Simulation summary

| compound | system | theory | remark | result |
|---|---|---|---|---|
| monoclinic gallium(III) oxide | lithium-for-gallium substitution adjacent to an oxygen vacancy, -1 charge state, total spin 1/2, 3-coordinate O site (average O–Ga distance 1.91 Å) and 6-coordinate Ga site (average Ga–O distance 2.00 Å), approximate point group C1 | PBEsol on HSE06 geometries | this charge is never the stable one | total gallium spin population 0.57 electrons; total lithium spin population 0.03 electrons; total oxygen spin population 0.40 electrons |
| GaN (gallium(III) nitride) | strontium-for-gallium substitution, defect charge +1, total spin 1, approximate point group Cs | DFT-HSE06 | - | total gallium spin population -0.04 electrons; total nitrogen spin population 1.95 electrons; total strontium spin population 0.09 electrons |
| GaP (gallium(III) phosphide) | magnesium-for-gallium substitution adjacent to an oxygen-for-phosphorus substitution, q = -1, S = 1/2, approximate Cs symmetry | DD-PBE0 on HSE06 geometries | - | total gallium spin population 0.56 electrons; total magnesium spin population 0.04 electrons; total oxygen spin population 0.09 electrons; total phosphorus spin population 0.31 electrons |